Calculated properties

DFT-PBE predicts that hexagonal Zr₉V₄Rh [No. 194] has a theoretical gap between filled and empty bands at the mesh's k-points, which can be wider than the band gap (0 if under 0.1 eV) of 0.00 eV.
DFT (r2SCAN) predicts that monoclinic Li₅Co₂Mn₅O₁₂ [No. 5] has a theoretical gap between filled and empty bands at the mesh's k-points, which can be wider than the band gap (0 if under 0.1 eV) of 0.60 eV.
DFT (r2SCAN) predicts that monoclinic NaCrAs₂O₇ [No. 4] has a theoretical gap between filled and empty bands at the mesh's k-points, which can be wider than the band gap (0 if under 0.1 eV) of 2.29 eV.
PBE+U predicts that cubic Cs₂RbGdCl₆ [No. 225] has a theoretical gap between filled and empty bands at the mesh's k-points, which can be wider than the band gap (0 if under 0.1 eV) of 4.91 eV.
DFT-PBE predicts that hexagonal PrNi₃Ga₂ [No. 189] (remark: 4f levels left out) has a theoretical gap between filled and empty bands at the mesh's k-points, which can be wider than the band gap (0 if under 0.1 eV) of 0.00 eV.
PBE+U predicts that orthorhombic SnCr₂O₄ [No. 40] has a theoretical gap between filled and empty bands at the mesh's k-points, which can be wider than the band gap (0 if under 0.1 eV) of 0.63 eV.
DFT (r2SCAN) gives rhombohedral Cr₂MnSbO₆ [No. 146] a theoretical gap between filled and empty bands at the mesh's k-points, which can be wider than the band gap (0 if under 0.1 eV) of 0.00 eV.
DFT-PBE gives TbMn9Si4 [I4/mcm] (remark: 4f levels left out) a theoretical gap between filled and empty bands at the mesh's k-points, which can be wider than the band gap (0 if under 0.1 eV) of 0.00 eV.